Simulation summary

GGA-PBEsol run on Cu2Mo2Nb3 (No. 160), 1.5 GPa finished: atomic volume = 15.4 Å^3/atom
r²SCAN run on In2ZnPdIr2Zr3 (No. 38) finished: atomic volume = 18.5 Å^3/atom